Computed values

compound  system  method  remark  harmonic vibrational wavenumber ν̃ [cm-1]
Si(100)-2×1 saturated with one OH and one H per dimer (OH groups aligned on one side of the row)  band of the Mo-O stretch of O bonded to Mo (one mode per cell) at the reacting site after the step O-H* + O-MoO2Cl* → (O)2MoO2* + HCl (earlier: MoO2Cl2 binds at O-H and loses Cl as HCl), cell area 1.2 nm²  GGA-PBEsol  the product may have lower forms  1000